First-principles data

At the LAK on r2SCAN geometries level, an O atom (bonded to 1 Ga and 2 Zn; 3.43 Å from the defect) at interstitial H (charge -1; as a hydroxyl; nearest metals Ga at 2.5 Å, Zn at 2.5 Å, In at 2.7 Å, Zn at 3.0 Å and In at 3.1 Å) in amorphous InGaZnO4 of low density (5.24 g/cm³) (remark: such values missed their lab check; a learned potential made the glass; it may ionize in a larger cell; metals trap two of the electrons, and in HSE06 such forms are almost never as stable as charge +1; includes a lasting rearrangement of the glass) shows a quadrupole coupling C_Q of ¹⁷O of 4.67 MHz.

According to r2SCAN, an O atom (bonded to 2 In and 2 Zn; 3.62 Å from the defect) at interstitial H (charge -1; as a hydroxyl; nearest metals Ga at 2.5 Å, Zn at 2.6 Å, Zn at 2.6 Å, In at 2.6 Å and Zn at 2.7 Å) in amorphous In-Ga-Zn oxide (In:Ga:Zn = 1:1:4) (remark: such values missed their lab check; a learned potential made the glass; it may ionize in a larger cell; metals trap two of the electrons, and in HSE06 such forms are almost never as stable as charge +1) has a quadrupole coupling C_Q of ¹⁷O of 1.65 MHz and a field-gradient asymmetry η of 0.59.

At the LAK on r2SCAN geometries level, an O atom (bonded to 3 In; 3.22 Å from the defect) at interstitial H (charge +1; as a hydroxyl; nearest metals Zn at 2.3 Å, In at 2.6 Å, In at 2.7 Å, In at 2.8 Å and In at 2.8 Å) in a-InZnO (In:Zn = 2:1) (remark: such values missed their lab check; a learned potential made the glass) shows a quadrupole coupling C_Q of ¹⁷O of -3.91 MHz.

At the r2SCAN level, an O atom (bonded to 4 Zn; 3.13 Å from the defect) at interstitial H (charge -1; as H on metal; nearest metals Zn at 1.7 Å, Zn at 1.7 Å, Zn at 2.6 Å, In at 3.0 Å and Zn at 3.1 Å) in amorphous In-Zn oxide (In:Zn = 1:3) (remark: such values missed their lab check; a learned potential made the glass; usually not the lowest form at this charge; includes a lasting rearrangement of the glass; the sign means little, as η is near 1) shows a quadrupole coupling C_Q of ¹⁷O of 2.66 MHz and a field-gradient asymmetry η of 0.94.

At the LAK on r2SCAN geometries level, an O atom (bonded to 3 In; 2.67 Å from the defect) at interstitial H (charge -1; as a hydroxyl; nearest metals In at 2.3 Å, Zn at 2.4 Å, In at 2.5 Å, Zn at 2.5 Å and In at 2.7 Å) in amorphous 4:1:1 indium-gallium-zinc oxide (remark: such values missed their lab check; a learned potential made the glass; it may ionize in a larger cell; metals trap two of the electrons, and in HSE06 such forms are almost never as stable as charge +1) shows a quadrupole coupling C_Q of ¹⁷O of 3.76 MHz.

According to LAK on r2SCAN geometries, an O atom (bonded to 1 In, 1 Ga and 2 Zn; 2.79 Å from the defect) at an O vacancy holding one H (charge -1; as H on metal; the missing O was bonded to 1 In, 1 Ga and 1 Zn; nearest metals Ga at 1.9 Å, Zn at 1.9 Å, In at 2.2 Å, In at 3.5 Å and Ga at 3.5 Å) in amorphous 2:1:2 indium-gallium-zinc oxide (remark: such values missed their lab check; a learned potential made the glass; it may ionize in a larger cell; metals trap two of the electrons, and in HSE06 such forms are almost never as stable as charge +1) has a quadrupole coupling C_Q of ¹⁷O of 3.40 MHz.

At the HSE06 on r2SCAN geometries level, an O atom (bonded to 4 In; 2.90 Å from the defect) at an O vacancy holding one H (charge +1; as H on metal; the missing O was bonded to 3 In and 1 Zn; nearest metals Zn at 2.0 Å, In at 2.2 Å, In at 2.5 Å, In at 2.5 Å and In at 3.6 Å) in amorphous In-Ga-Zn oxide (In:Ga:Zn = 3:1:2) (remark: such values missed their lab check; a learned potential made the glass) shows a quadrupole coupling C_Q of ¹⁷O of 3.11 MHz.

According to HSE06 on r2SCAN geometries, an O atom (bonded to 3 Ga; 2.62 Å from the defect) at an O vacancy holding one H (charge +1; as H on metal; the missing O was bonded to 3 Ga; nearest metals Ga at 1.7 Å, Ga at 2.0 Å, Ga at 2.7 Å, Zn at 3.2 Å and Zn at 3.2 Å) in amorphous Ga-Zn oxide (Ga:Zn = 1:1) (remark: such values missed their lab check; a learned potential made the glass) has a quadrupole coupling C_Q of ¹⁷O of 6.20 MHz.

At the HSE06 on r2SCAN geometries level, an O atom (bonded to 1 In and 3 Zn; 3.27 Å from the defect) at an O vacancy holding one H (charge +1; as H on metal; the missing O was bonded to 2 In and 2 Zn; nearest metals Zn at 1.9 Å, In at 2.1 Å, In at 2.3 Å, Zn at 2.9 Å and Zn at 3.5 Å) in a-InZnO (In:Zn = 1:2) (remark: such values missed their lab check; a learned potential made the glass) shows a quadrupole coupling C_Q of ¹⁷O of 1.77 MHz.

At the LAK on r2SCAN geometries level, an O atom (bonded to 3 Ga; 3.13 Å from the defect) at an O vacancy (charge 0; the missing O was bonded to 4 Ga; nearest metals Ga at 1.5 Å, Ga at 1.8 Å, Ga at 2.3 Å, Ga at 2.3 Å and Ga at 3.4 Å) in amorphous form of Ga₂O₃ (remark: such values missed their lab check; a learned potential made the glass) shows a quadrupole coupling C_Q of ¹⁷O of 4.52 MHz.

At the r2SCAN with semicore states level, an O atom (bonded to 2 In and 2 Ga at 1.88 to 2.51 Å) in amorphous 2:1:1 indium-gallium-zinc oxide (defect-free, quenched sample 4) (remark: such values missed their lab check; a learned potential made the glass; the sign means little, as η is near 1) shows a quadrupole coupling C_Q of ¹⁷O of 2.72 MHz.

According to r2SCAN, an O atom (bonded to 1 In, 1 Ga and 2 Zn at 1.91 to 2.20 Å) in amorphous In-Ga-Zn oxide (In:Ga:Zn = 1:3:2) (defect-free, quenched sample 7) (remark: such values missed their lab check; a learned potential made the glass) has a quadrupole coupling C_Q of ¹⁷O of -3.08 MHz and a field-gradient asymmetry η of 0.80.